1. amorphous Al2O3 with 7.2 F per nm², surface Al atom (bonded to F and 4 O, and to N of the adsorbate; 1.6 Å below the adsorbate-free surface's top heavy atom) beside intact adsorbed trisilylamine, coverage 0.90 per nm²: r2SCAN on r2SCAN+rVV10 geometries (remark: one small patch, and a learned potential made the glass; the surface is metastable, as it has a lower form) ground-state QTAIM charge of Al 2.51 e, net Bader charge of the core-ionized aluminum atom, core-hole charge included 2.92 e
2. NF3 adsorbed on H-terminated Ge(100)-(2×1) with one H per dimer atom, coverage 0.78 per nm², intact: r2SCAN+rVV10 (remark: at best metastable, as a reacted form is lower in r2SCAN+rVV10) deformation energy of the substrate 0.00 eV, adsorbate deformation energy 0.00 eV, E_int between the deformed adsorbate and surface -0.19 eV, nonlocal dispersion component of E_ads -0.14 eV, change in zero-point vibrational energy on adsorption 0.01 eV, highest harmonic ν̃ of the adsorbate 1036 cm⁻¹
3. gas-phase dissociative ionization e⁻ + YCl2(OiPr) → YCl(OiPr) + Cl⁺ + 2 e⁻: ωB97M-V//ωB97X-D3(BJ) (remark: not checked against measurements) 0 K thermochemical threshold energy 18.35 eV
4. LiZnGe (P-6m2), r2SCAN structure: r2SCAN + Boltzmann transport with a constant relaxation time (remark: this method missed its lab check on Hall coefficients for a constant mean free path; so anisotropic that a polycrystal's value can lie far from the mean) ordinary RH at 295 K (H ∥ a, low-field limit, negative if electron-like) 5.89 ×10⁻¹⁰ m³/C, weak-field ordinary Hall constant at 295 K for a c-axis field (positive if hole-like) 4.54 ×10⁻¹⁰ m³/C, low-field ordinary Hall constant at 295 K, averaged over field directions (positive if hole-like) 5.44 ×10⁻¹⁰ m³/C
5. Ir(cyclo-CCHCHCHCH)(CH2CHCHCH2)* → Ir(CH2CHCHCH2)* + cyclo-CCHCHCHCH* on Ir(111): harmonic transition-state theory on r2SCAN+rVV10//rev-vdW-DF2 (remark: the same calculation in rev-vdW-DF2 missed its lab check on barriers; the saddle has no imaginary mode on a rigid slab) log10 k_fwd (s⁻¹) at 200 °C -0.5, log10 k_fwd (s⁻¹) at 300 °C 1.9, log10 k_fwd (s⁻¹) at 400 °C 3.7, log10(k_rev/s⁻¹) at 300 °C, per site at unit coverages 8.7
6. O vacancy near the interface of m-HfO2(001) on a-SiO2, 5.9 Å into the monoclinic HfO2 from interface 1, at a site bonded to 3 Hf: HISS (remark: one site in one model; the same calculation in HSE06 missed its lab check) effective correlation energy U_eff at charge state +1 0.55 eV, effective correlation energy U_eff at charge state 0 1.50 eV, effective correlation energy U_eff at charge state -1 0.20 eV
7. gas-phase dissociative electron attachment e⁻ + Mo(OEt) → Mo + OEt⁻: ωB97M-V//ωB97X-D3(BJ) (remark: not checked against measurements) 0 K thermochemical threshold energy 1.44 eV
8. silicon carbide (P63mc), Si primary knock-on atom (PKA), 4H polytype, on one of the polytype's inequivalent sites, bonded to 4 C, 192-atom cell at 0 K, kicked about 3° off the line of one of its bonds, away from that neighbour, 69° from pointing at a bonded neighbour, 69° from the c axis, on a line that passes 1.6 Å from the C atom 3.2 Å ahead, one trajectory after a recoil of 24.8 eV: RPBE on r2SCAN geometries (remark: not checked against measurements) stored energy of the relaxed damage 13.93 eV